First-principles data

compound & space group & case & theory & remark & result \\
\hline
monoclinic Se$_2$O$_5$ (diselenium pentoxide) & P2$_1$/c & hole transport & HSE06 with spin–orbit coupling & - & S (300 K, doping 1e+18 cm⁻³) 610 μV/K; S (300 K, doping 1e+19 cm⁻³) 412 μV/K; S (300 K, doping 1e+20 cm⁻³) 220 μV/K; S (300 K, doping 1e+21 cm⁻³) 72 μV/K \\
Cu2GeSe3 & Cc & electrons & HSE06 with spin–orbit coupling & - & S (300 K, doping 1e+18 cm⁻³) -176 μV/K; S (300 K, doping 1e+19 cm⁻³) -65 μV/K; S (300 K, doping 1e+20 cm⁻³) -64 μV/K \\
orthorhombic MgAl$_2$S$_4$ (magnesium thioaluminate) & Pnma & hole transport & HSE06 with spin–orbit coupling & - & S (300 K, doping 1e+18 cm⁻³) 667 μV/K; S (300 K, doping 1e+19 cm⁻³) 469 μV/K; S (300 K, doping 1e+20 cm⁻³) 274 μV/K; S (300 K, doping 1e+21 cm⁻³) 105 μV/K \\
monoclinic Ba$_2$LaTaO$_6$ & P2$_1$/c & negative charge carriers (e⁻) & HSE06 with spin–orbit coupling & - & S (300 K, doping 1e+18 cm⁻³) -570 μV/K; S (300 K, doping 1e+19 cm⁻³) -374 μV/K; S (300 K, doping 1e+20 cm⁻³) -190 μV/K; S (300 K, doping 1e+21 cm⁻³) -67 μV/K \\
monoclinic Bi$_4$Te$_5$S & Cm & negative charge carriers (e⁻) & HSE06 with spin–orbit coupling & - & S (300 K, doping 1e+18 cm⁻³) -66 μV/K; S (300 K, doping 1e+19 cm⁻³) -128 μV/K; S (300 K, doping 1e+20 cm⁻³) -41 μV/K \\
orthorhombic BaLu$_2$O$_4$ & Pnma & negative charge carriers (e⁻) & r2SCAN with spin–orbit coupling & - & S (300 K, doping 1e+18 cm⁻³) -444 μV/K; S (300 K, doping 1e+19 cm⁻³) -251 μV/K; S (300 K, doping 1e+20 cm⁻³) -92 μV/K; S (300 K, doping 1e+21 cm⁻³) -20 μV/K \\
ZrGeSe₃S & Cmc2₁, No. 36 & valence-band holes & r2SCAN with spin–orbit coupling & The undoped crystal's own electrons and holes change the coefficient by 10 μV/K or more up to 10¹⁸ per cm³ at 900 K, and the second set's often at heavier doping and lower temperature too. Those values hang on the gap, and on giving electrons and holes the same relaxation time. r2SCAN usually makes a gap too narrow. HSE06 gives these bands a gap of 1.24 eV & S (300 K, doping 1e+18 cm⁻³) 433 μV/K; S (300 K, doping 1e+19 cm⁻³) 241 μV/K; S (300 K, doping 1e+20 cm⁻³) 86 μV/K; S (300 K, doping 1e+21 cm⁻³) 24 μV/K \\
monoclinic PdBr$_2$ (palladous bromide) & C2/c & hole transport & HSE06 with spin–orbit coupling & - & S (300 K, doping 1e+18 cm⁻³) 561 μV/K; S (300 K, doping 1e+19 cm⁻³) 363 μV/K; S (300 K, doping 1e+20 cm⁻³) 175 μV/K; S (300 K, doping 1e+21 cm⁻³) 55 μV/K \\
monoclinic AsPO$_5$ & C2/c & hole transport & r2SCAN with spin–orbit coupling & - & S (300 K, doping 1e+18 cm⁻³) 715 μV/K; S (300 K, doping 1e+19 cm⁻³) 517 μV/K; S (300 K, doping 1e+20 cm⁻³) 324 μV/K; S (300 K, doping 1e+21 cm⁻³) 161 μV/K \\
alpha-zinc pyrovanadate & C2/c & negative charge carriers (e⁻) & HSE06 with spin–orbit coupling & - & S (300 K, doping 1e+18 cm⁻³) -698 μV/K; S (300 K, doping 1e+19 cm⁻³) -500 μV/K; S (300 K, doping 1e+20 cm⁻³) -302 μV/K; S (300 K, doping 1e+21 cm⁻³) -110 μV/K \\
monoclinic GeBr$_2$F$_{10}$ & P2$_1$/c & negative charge carriers (e⁻) & r2SCAN with spin–orbit coupling & - & S (300 K, doping 1e+18 cm⁻³) -602 μV/K; S (300 K, doping 1e+19 cm⁻³) -404 μV/K; S (300 K, doping 1e+20 cm⁻³) -212 μV/K; S (300 K, doping 1e+21 cm⁻³) -66 μV/K \\
orthorhombic Cs$_2$Te$_3$ & Cmc2$_1$ & negative charge carriers (e⁻) & r2SCAN with spin–orbit coupling & The undoped crystal's own electrons and holes change the coefficient by 10 μV/K or more up to 10¹⁹ per cm³ at 900 K, and the second set's often at heavier doping and lower temperature too. Those values hang on the gap, and on giving electrons and holes the same relaxation time. r2SCAN usually makes a gap too narrow. HSE06 gives these bands a gap of 1.08 eV & S (300 K, doping 1e+18 cm⁻³) -453 μV/K; S (300 K, doping 1e+19 cm⁻³) -259 μV/K; S (300 K, doping 1e+20 cm⁻³) -97 μV/K; S (300 K, doping 1e+21 cm⁻³) -20 μV/K \\
TaCoSi & Pnma & holes & HSE06 with spin–orbit coupling & - & S (300 K, doping 1e+18 cm⁻³) 10 μV/K; S (300 K, doping 1e+19 cm⁻³) 10 μV/K; S (300 K, doping 1e+20 cm⁻³) 12 μV/K; S (300 K, doping 1e+21 cm⁻³) 12 μV/K \\
BaP8 & P-1 & electrons & HSE06 with spin–orbit coupling & - & S (300 K, doping 1e+18 cm⁻³) -515 μV/K; S (300 K, doping 1e+19 cm⁻³) -320 μV/K; S (300 K, doping 1e+20 cm⁻³) -150 μV/K; S (300 K, doping 1e+21 cm⁻³) -36 μV/K \\
C12H12Br2CdN2O2 & P-1 & holes & r2SCAN with spin–orbit coupling & The holes are so heavy that they may hop rather than move in bands, which the calculation assumes & S (300 K, doping 1e+18 cm⁻³) 705 μV/K; S (300 K, doping 1e+19 cm⁻³) 507 μV/K; S (300 K, doping 1e+20 cm⁻³) 309 μV/K; S (300 K, doping 1e+21 cm⁻³) 123 μV/K \\
tetragonal KInTe$_2$ & I4/mcm & hole transport & HSE06 with spin–orbit coupling & - & S (300 K, doping 1e+18 cm⁻³) 582 μV/K; S (300 K, doping 1e+19 cm⁻³) 385 μV/K; S (300 K, doping 1e+20 cm⁻³) 193 μV/K; S (300 K, doping 1e+21 cm⁻³) 51 μV/K \\